Within r2SCAN with semicore states, an In atom (bonded to 6 O at 2.14 to 2.38 Å) in amorphous form of InGaZnO4 (non-defective cell, melt-quench realization 5) (remark: such values missed their lab check, which had only other elements; a learned potential made the glass; the sign means little, as η is near 1) is found to have a ¹¹⁵In C_Q of 170 MHz.